{"formula": "the reaction Ti(CH3C(CH2)CH3)(N(CH3)2)2Cl* → Ti(N(CH3)2)2Cl* + CH3C(CH2)CH3* on Al-terminated γ-TiAl(110)", "xc": "RPBE//rev-vdW-DF2", "remark": "the program warned about an electronic state", "activation energy from the adsorbed reactant [eV]": 0.34}
{"formula": "gaseous SnMe(OMe)", "case": "name: methoxo(methyl)tin", "xc": "binary-encounter-Bethe (BEB) theory on Hartree-Fock orbitals with an ωB97M-V threshold", "remark": "not checked against measurements", "maximum total electron ionization cross section σ_max [Å²]": 11.5, "electron energy at the ionization cross section maximum [eV]": 70}
{"formula": "zinc-blende GaAs", "sg": "F-43m", "case": "Nb on Ga's site, in the growth that favours it most, with chemical potentials relative to the elements of -1.35 eV for Nb and -0.67 eV for Ga", "xc": "r²SCAN with HSE06 band edges", "remark": "not checked against measurements", "energy of formation for net charge +2 with the electron chemical potential at the VBM [eV]": 2.12, "energy of formation for net charge +1 with the electron chemical potential at the VBM [eV]": 2.07, "energy of formation for net charge 0 with the electron chemical potential at the VBM [eV]": 2.37, "energy of formation for net charge -1 with the electron chemical potential at the VBM [eV]": 4.05, "energy of formation for net charge -2 with the electron chemical potential at the VBM [eV]": 6.06, "ΔH_f (E_F = E_VBM + E_g/2) [eV]": 2.37}
{"formula": "low quartz (silica)", "case": "S substituting for O, charge +1, spin 1/2, about C1 symmetry, nucleus: O with 2 Si at 1.62 Å, 3.31 Å from the atom with the most spin", "xc": "r²SCAN on HSE06 geometries", "e²qQ/h for ¹⁷O [MHz]": -5.00, "N↑ − N↓ in the atom's Voronoi cell [electrons]": 0.017}
{"formula": "3C-silicon carbide", "case": "Br substituting for C", "xc": "DD-RSH-CAM + a hydrogenic model with r²SCAN's band mass", "E(+1/0) - E_VBM [eV]": 2.40, "E_CBM - E(+1/0) [eV]": 0.04}
{"formula": "aqueous HF2⁻ etch step on SiN_x (cage cluster Si4(NH)6, Si-N bond broken at corner Si(NH2)-NH, other corners H-passivated)", "case": "3 added explicit waters, c(etchant) = 1 mol/L, along the associative path", "xc": "r²SCAN-D4/SMD//B3LYP-D4", "remark": "this method missed its lab check", "relative Gibbs energy of the pre-reactive complex (25 °C, separated reactants as zero) [kJ mol⁻¹]": 13.4, "free energy of the Si–F bond-forming transition state TS1 relative to the isolated reactants at 25 °C [kJ mol⁻¹]": 32.8, "G(first intermediate, adduct) − G(separated reactants) at 25 °C [kJ mol⁻¹]": -23.4, "free energy of intermediate 2 (an adduct) with respect to the isolated reactants at 25 °C [kJ mol⁻¹]": -22.9, "G(product complex) − G(separated reactants) at 25 °C [kJ mol⁻¹]": -95.4}
{"formula": "AlCl* on Cu(111)", "case": "simulation cell of 0.9 nm² in the surface plane", "xc": "optB88-vdW//rev-vdW-DF2", "remark": "not checked against measurements; lies above a mixture of thinner and denser layers in rev-vdW-DF2", "coverage-averaged adsorption energy at 3.3/nm², per adsorbate, negative when stable [eV]": -2.18, "coverage-averaged adsorption energy at 4.4/nm², per adsorbate, negative when stable [eV]": -2.17, "coverage-averaged adsorption energy at 7.8/nm², per adsorbate, negative when stable [eV]": -2.23}
{"formula": "decomposition of chemisorbed or physisorbed CH3N to surface-bound CH3 and N on Co/Si-terminated CoSi2(110)", "xc": "harmonic transition-state theory on r²SCAN+rVV10//rev-vdW-DF2", "remark": "the same calculation in rev-vdW-DF2 missed its lab check on barriers", "200 °C forward rate constant, log10(k/s⁻¹)": -13.3, "300 °C forward rate constant, log10(k/s⁻¹)": -8.7, "400 °C forward rate constant, log10(k/s⁻¹)": -5.5, "base-10 logarithm of the per-site reverse rate constant in s⁻¹ at 300 °C and unit coverages": -5.1}
{"formula": "clean β-Si3N4(0001) surface", "case": "C atom (in C2H5O; bonded to 2 H, O and C) of reacted EtOH (split into C2H5O (on Si) and H (on N)), adsorption density 0.67 nm⁻²", "xc": "PBEsol ΔSCF on r²SCAN+rVV10 geometries", "remark": "its lab check passed, but had no case like this; the surface is metastable, as it has a lower form; other products may be lower", "C 1s binding energy (referenced to the vacuum level of the adsorbate-free surface, calibrated to one measured line) [eV]": 291.32}
{"formula": "the reaction SiFN(CH3)2* → SiN(CH3)2* + F* on Si-terminated tetragonal MoSi2(112)", "xc": "harmonic transition-state theory on r²SCAN+rVV10//rev-vdW-DF2", "remark": "the same calculation in rev-vdW-DF2 missed its lab check on barriers; the surface itself rearranges", "200 °C forward rate constant, log10(k/s⁻¹)": 2.3, "300 °C forward rate constant, log10(k/s⁻¹)": 4.4, "400 °C forward rate constant, log10(k/s⁻¹)": 5.8}
{"formula": "*RhCl(CO) → *Rh(CO) + *Cl over Rh(111)", "xc": "r²SCAN+rVV10//rev-vdW-DF2", "remark": "this method puts whole depositions too far uphill; the slab's lower magnetic state isn't used", "energy change of the surface reaction, each species adsorbed on its own [eV]": 0.30}
{"formula": "monoclinic zirconia", "sg": "No. 14", "case": "Sb substituting for Zr, charge 0, spin 1/2, about C1 symmetry, nucleus: Sb with 6 O at 2.01 to 2.30 Å, part of the defect and with the most spin", "xc": "DD-PBE0 on HSE06 geometries", "remark": "this charge is never the stable one; the isotropic part lacks core polarization", "A_iso(¹²¹Sb) [MHz]": 15810, "anisotropic ¹²¹Sb hyperfine constant b (A∥ = a + 2b) [MHz]": 75.4}
{"formula": "the aqueous oxidation of the Si-H bond of SiH3-H by H2O2", "case": "3 further explicit waters, etchant at 1 mol/L, one-step oxidation", "xc": "B3LYP-D4/C-PCM", "remark": "this method missed its lab check", "ΔG at 25 °C from the lower to the upper of the two points defining the ωB97M-V barrier [kJ mol⁻¹]": 135.8}
{"formula": "bare W(100)", "case": "one impact of a neutral 8 eV He atom, incident along the normal, on a line that passes 0.70 Å from W at the top and 1.64 Å from W 1.5 Å below the top, slab at 0 K", "xc": "r²SCAN molecular dynamics", "remark": "one trajectory, not a mean", "final E_k(remaining atoms) at t = 113 fs [eV]": 0.13, "net potential energy gained by the end of the 113 fs simulation [eV]": 0.22, "total energy absorbed by the damping that represents the bulk at the final time of 113 fs [eV]": 0.02}
{"formula": "Σ7 (111) twist grain boundary in fluorite NiSi2", "xc": "GGA-PBEsol", "remark": "not checked against measurements", "W_sep [J/m2]": 1.64}
{"formula": "clean α-Al2O3(0001) surface", "case": "ordered monolayer of the thiol C6H5F9S (R-SH → RS* + H*, R = 1H,1H,2H,2H-perfluorohexyl, H* on a surface anion), areal density 2.56 nm⁻², 1-molecule supercell", "xc": "r²SCAN+rVV10 on rev-vdW-DF2 geometries", "remark": "not checked against measurements", "energy of reaction per attached molecule starting from the unfunctionalised substrate and the gas (negative if downhill) [eV]": -2.50}
{"formula": "silicon-rich hydrogenated amorphous silicon nitride (SiN:H) with 13% H (modelled as Si52N56H16)", "case": "reaction Si-H + HF → Si-F + H2 of one molecule with one Si-H bond, at one 1.47 Å bond picked as typical, with the attacked Si bonded to 1 H and 3 N, and the leaving H to 1 Si", "xc": "r²SCAN+rVV10", "remark": "this method missed its lab check on reaction energies; the glass is a bond-switching model", "reaction energy (relative to the gas-phase molecule and pristine glass, by-product in the gas phase, negative if exothermic) [eV]": -1.41}
{"formula": "the reaction MoO(NH3)(OH)* → MoO(NH2)(OH)* + H* on Mo/N-terminated β-Mo2N(001)", "xc": "harmonic transition-state theory on r²SCAN+rVV10//rev-vdW-DF2", "remark": "the same calculation in rev-vdW-DF2 missed its lab check on barriers; the barrier may be too low, as DFT didn't follow the whole path", "200 °C forward rate constant, log10(k/s⁻¹)": 1.5, "300 °C forward rate constant, log10(k/s⁻¹)": 3.4, "400 °C forward rate constant, log10(k/s⁻¹)": 4.7, "base-10 logarithm of the per-site reverse rate constant in s⁻¹ at 300 °C and unit coverages": 0.1}
{"formula": "an isolated pair of neutral Fe and La atoms", "case": "lowest electronic state found, spin-unrestricted", "xc": "scalar-relativistic r²SCAN", "difference between the numbers of majority- and minority-spin electrons at 1.3 Å": 1, "difference between the numbers of majority- and minority-spin electrons at 1.4 Å": 1, "difference between the numbers of majority- and minority-spin electrons at 1.5 Å": 1, "difference between the numbers of majority- and minority-spin electrons at 1.6 Å": 1, "difference between the numbers of majority- and minority-spin electrons at 1.8 Å": 1}
{"formula": "RuCp2 adsorbed on bare RuAl(110)", "case": "coverage 1.00 per nm², reacted: split into RuC10H9 (on Al and Ru) and H (on Ru), 2 Ru-C and 1 C-H bonds opened", "xc": "r²SCAN+rVV10", "remark": "this method missed its lab check; other products may be lower", "reactive adsorption energy from the gas (negative if exothermic) [eV]": -2.52}
{"formula": "amine-functionalized monoclinic HfO2(001) bearing 3.8 bridging NH2 and 3.8 bridging OH groups per square nanometer", "case": "reaction aniline → NHPh* + H* (by N-H scission), lateral cell area 1.06 nm², under 10 Pa of gas", "xc": "transition-state theory on ωB97M-V//r²SCAN+rVV10", "remark": "r2SCAN+rVV10 missed its lab check on sticking probabilities; the slab has a lower form; with estimated vibrations", "log10(k/s⁻¹) from the adsorbed state at 250 °C": 4.4}
{"formula": "amorphous In-Zn-O with In:Zn = 1:2", "case": "O atom (bonded to 2 In and 2 Zn; 3.97 Å from the defect) at an O vacancy holding one H (charge -1; as H on metal; the missing O was bonded to 1 In and 3 Zn; nearest metals In at 1.9 Å, Zn at 1.9 Å, Zn at 2.3 Å, Zn at 2.4 Å and Zn at 3.6 Å)", "xc": "r²SCAN", "remark": "such values missed their lab check; a learned potential made the glass; it may ionize in a larger cell; metals trap two of the electrons, and in HSE06 such forms are almost never as stable as charge +1", "¹⁷O C_Q [MHz]": 3.85, "asymmetry η_Q of the quadrupole coupling tensor": 0.44}
{"formula": "the gas-phase ligand exchange TiF4 + Al(C2H5)3 → Ti(C2H5)F3 + Al(C2H5)2F", "xc": "r²SCAN-D4//ωB97X-D3(BJ)", "remark": "not checked against measurements", "enthalpy of the singlet transition state for step 2 of 2 relative to the separated reactants at 298 K [kJ mol⁻¹]": -51.0}
{"formula": "reaction TiCpCl3* + Si* → TiCpCl2* + SiCl* on Si-terminated C49-TiSi2(021) (axes a < c < b)", "xc": "harmonic transition-state theory on RPBE//rev-vdW-DF2", "remark": "the surface itself rearranges; a lower path, on which other bonds change too, may exist; the barrier may be too low, as DFT didn't follow the whole path", "base-10 logarithm of the per-site reverse rate constant in s⁻¹ at 300 °C and unit coverages": -3.3}